According to Boltzmann equation in r²SCAN+U, LaCrTeO6 (space group P-31c) has an off-diagonal share of the phonon thermal conductivity at 300 K in an r2SCAN+U BTE calculation of 3.74 % and a mean fractional linewidth ⟨Γ/ω⟩ at T = 300 K from the r2SCAN+U phonon Boltzmann equation of 0.94 %.
At the r²SCAN with independent particles and HSE06's gap, at long wavelengths level, orthorhombic La2Ti2O7 (space group Cmc2_1) shows an IPA birefringence Δn(0) in the static limit of 0.025 and a static refractive index in the independent-particle approximation of 2.16.
According to DFT-HSE06, trigonal LaMnSbO6 (space group P312) has a calculated minimum direct band gap of 4.41 eV and a bandgap calculated with spin–orbit coupling (SOC) of 4.33 eV.
According to r²SCAN, with independent particles, SrPd2Cd9 (space group I41/amd) has an imaginary refractive index k of the film at 365 nm of 2.77 and a 365 nm refractive index (RI) of the film of 1.31.
At the DFT-HSE06 level, hexagonal Li8SiO6 (space group P6_3cm) shows a calculated minimum direct band gap of 6.50 eV.
At the DFT-HSE06 level, monoclinic Gd2MoO6 (remark: without scattering by spins) shows a lattice thermal conductivity along the a axis at 300 K from the Boltzmann transport equation with HSE06 of 2.07 W/(m·K), a lattice thermal conductivity κb at 300 K from HSE06 BTE calculations of 1.99 W/(m·K), a HSE06 lattice thermal conductivity κ_lat in the c direction at 300 K from the phonon Boltzmann equation of 2.64 W/(m·K), an isotopically pure mean κL at 300 K (HSE06, BTE) of 2.25 W/(m·K) and a κph at 300 K along the most thermally conductive direction, from the BTE at the HSE06 level of 2.67 W/(m·K).
At the DFT-r2SCAN level, ScNb3O9 (space group P21/m) shows a net magnetization of 0.00 Bohr magnetons per atom.
At the DFT-r2SCAN level, orthorhombic Fe3Ni(111) surface (space group Cmmm) shows a work function φ of 4.47 eV.